{"formula": "initially bare Si0.5Ge0.5(100), with buckled dimers (p(2×2)), after adsorbing 8.2 Cl per nm²", "case": "removal of one surface atom as SiCl2(g), 1.23 nm² cell", "xc": "r2SCAN+rVV10", "remark": "not checked against measurements; a rebuilt layer, which a real surface needn't reach; an upper bound; one random arrangement of the alloy", "removal energy at the easiest site found, with any ligands taken from the surface [eV]": 2.95}
{"formula": "HZO (HfZrO4)", "sg": "P2_1, monoclinic", "case": "Rh on the Hf site (RhHf), atomically ordered alloy, growth limit most favourable to defect formation, rhodium and hafnium chemical potentials of -0.32 and -8.85 eV, respectively, measured from the elements", "xc": "r2SCAN with HSE06 band edges", "remark": "an unsure finite-size correction; not checked against measurements", "formation energy in the -5 charge state with the Fermi level at the valence band maximum [eV]": 20.68}
{"formula": "HfO2/SiO2 on Si0.75Ge0.25(001) strained to Si", "case": "Si atom (bonded to 1 H at 1.55 Å, 2 Si at 2.36 to 2.38 Å and 1 P at 2.37 Å; bonded to the added H and P; 1.3 Å into the Si0.75Ge0.25 from the Si0.75Ge0.25/SiO2 interface at the channel's upper face) at P on Si's site with added H (charge 0; 1.9 Å into the Si0.75Ge0.25 from the Si0.75Ge0.25/SiO2 interface at the channel's upper face) in a stack", "xc": "PBEsol ΔSCF on HSE06 geometries", "remark": "atoms' shifts narrowly missed their lab check; one small model of the interface; the alloy is an ordered stand-in; the frozen core made Si's shifts 12% too large in test molecules", "Si 2p chemical shift relative to the same atom in the absence of the defect [eV]": 0.27, "Si 2p core-level shift in the initial-state approximation, with respect to the same atom in the absence of the defect [eV]": 0.20, "final-state relaxation contribution to the Si 2p BE shift vs. the same atom with no defect [eV]": 0.07}
{"formula": "cadmium selenide (CdSe)", "sg": "P6_3mc, hexagonal", "case": "I substituting for Se at the I2 intrinsic stacking fault on (0001), charge state +1", "xc": "r2SCAN (VASP)", "Q_Bader(I), site nearest the fault plane [e]": -0.5, "minimum I–Cd separation for the site nearest the fault plane [Å]": 3.017, "I off-site displacement (site nearest the fault plane) [Å]": 0.02, "QTAIM charge of I at a site remote from the fault [e]": -0.5, "shortest I–Cd bond length far from the fault [Å]": 3.020, "distance of the I atom from its ideal site in the bulk-like region far from the fault [Å]": 0.03}
{"formula": "clean Ge(100)-p(2×2) with buckled dimers", "case": "Hf atom (bonded to 4 N, and to 2 Ge of the surface) of intact adsorbed Hf(NMe2)4, adsorbate coverage of 0.78 per nm²", "xc": "HSE06 ΔSCF on r2SCAN+rVV10 geometries", "remark": "not checked against measurements; less sure, as electrons probably drifted into a level that the hole pulls down; less sure for a transition metal in a compound", "Hf 4f7/2 binding energy shift relative to Hf bonded to 4 N in gas-phase Hf(NMe2)4 [eV]": 0.81}
{"formula": "amorphous phase of In-Ga-Zn-O with 1:1:4 cation stoichiometry", "case": "Zn atom (bonded to 4 O; 3.47 Å from the defect) at an O vacancy with one H 4.2 Å away (charge -1; as H on metal; the missing O was bonded to 1 In and 3 Zn; the metals nearest to the vacant site are Ga at 1.5 Å, In at 1.8 Å, Zn at 2.5 Å, Zn at 2.6 Å and Zn at 3.3 Å)", "xc": "r2SCAN", "remark": "such values missed their lab check; a learned potential made the glass; metals trap two of the electrons, and in HSE06 such forms are almost never as stable as charge +1; the sign means little, as η is near 1", "⁶⁷Zn C_Q [MHz]": 17.1, "asymmetry ηQ of the quadrupole coupling tensor": 0.92}
{"formula": "amorphous In-Zn-O with In:Zn = 1:1", "case": "Zn atom (bonded to 4 O; 3.33 Å from the defect) at an O vacancy with one H 2.0 Å away (charge -1; as H on metal; the missing O was bonded to 3 In and 1 Zn; the metals nearest to the vacant site are Zn at 1.5 Å, In at 2.0 Å, In at 2.3 Å, In at 2.8 Å and In at 3.0 Å)", "xc": "LAK on r2SCAN geometries", "remark": "such values missed their lab check; a learned potential made the glass; it may ionize in a larger cell; metals trap two of the electrons, and in HSE06 such forms are almost never as stable as charge +1", "⁶⁷Zn C_Q [MHz]": -17.2}
{"formula": "amorphous In-Ga-Zn oxide (In:Ga:Zn = 3:1:1)", "case": "O atom (bonded to 3 In; 3.00 Å from the defect) at an O vacancy with one H 3.6 Å away (charge -1; as H on metal; the missing O was bonded to 2 In and 1 Zn; the metals nearest to the vacant site are In at 1.6 Å, In at 2.1 Å, In at 2.2 Å, Zn at 2.6 Å and Zn at 3.1 Å)", "xc": "LAK on r2SCAN geometries", "remark": "such values missed their lab check; a learned potential made the glass; it may ionize in a larger cell; metals trap two of the electrons, and in HSE06 such forms are almost never as stable as charge +1", "¹⁷O C_Q [MHz]": -3.54}